DFT results

W3 cluster adsorbed on the clean (-111) surface of monoclinic ZrO2, no reaction with the surface by rev-vdW-DF2 (remark: the same calculation in r2SCAN+rVV10 missed its lab check; rests on an intact structure that is metastable against reacting with the surface) → ΔE(upright or heaped − flat-lying) 0.38 eV
cluster of 2 iron atoms on hydroxylated monoclinic HfO2(-111) with terminal and bridging OH densities of 2.3 and 2.3 per nm², no reaction with the surface by r²SCAN+rVV10 (remark: this method missed its lab check; may include a change of the surface itself) → ΔE(upright or heaped − flat-lying) 1.05 eV
a 4-atom Mg cluster on bare CoSi2(111), ending in a Si-Co-Si trilayer, unreacted with the surface by RPBE (remark: the same calculation in r2SCAN+rVV10 missed its lab check) → ΔE(upright or heaped − flat-lying) 0.87 eV
a 5-atom Sn cluster on bare TaC(100), unreacted with the surface by RPBE (remark: the same calculation in r2SCAN+rVV10 missed its lab check; a larger cell may hold a lower, longer shape) → ΔE(upright or heaped − flat-lying) 0.58 eV